Simulation summary

orthorhombic Ti₂V₄Pd₃ (Fmm2) by DFT (r2SCAN) => V–neighbour distance averaged over the 14 closest atoms 2.835 Å
orthorhombic Ti₂VPt (Ama2) by DFT (r2SCAN) => V–neighbour distance averaged over the 14 closest atoms 2.867 Å
monoclinic Nb₅VMo₆Si₄ (C2) by DFT (r2SCAN) => V–neighbour distance averaged over the 14 closest atoms 2.858 Å, Nb–neighbour distance averaged over the 14 closest atoms 2.884 Å